First-principles data

Within PET-MAD-S 1.6 (machine-learned potential), In₄NP₂As (space group #156) (using the In₄NP₂Sb cell parameters) is found to have a softest optical mode frequency at q = 0 (negative if unstable) of 42.82 cm⁻¹.
Within r²SCAN, Hf2Ti2O (space group P4/mmm) (+2% uniaxial strain along [110]) is found to have a density of states N(E) averaged over approximately EF ± 0.2 eV of 0.698 states/eV per atom, an E_strained − E_unstrained of 4.331 meV/atom and a σ (uniaxial, tension positive) of 4.363 GPa.
Within r²SCAN, Sn₅GeSi₃C (space group #8) ((001)-plane biaxial strain: -4.5%) is found to have a first-shell Si bond distance (max.) of 2.613 Å and an out-of-plane strain normal to (001) of 3.659 %.
Cu₃In (space group #221) was studied in PET-OMAD-S (machine-learned potential), where its volume per atom equals 13.6 Å3/atom.